Calculated properties

Within RPBE, diffusion of the interstitial H along the (112)[1-10] symmetric tilt grain boundary in C11b MoSi2 (remark: not checked against measurements) is found to have a defect formation energy at the boundary minus that of the same defect in bulk MoSi2 of -0.85 eV.